Calculations on a vacancy of Be next to interstitial H in wurtzite BeO (P63mc) (charge -1, atom: Be with 4 O at 1.57 to 1.69 Å, 2.6 Å from the defect) with DFT (r2SCAN) yield a ground-state Bader charge of Be of 1.72 e and a change in Be Bader charge relative to the perfect crystal of 0.00 e.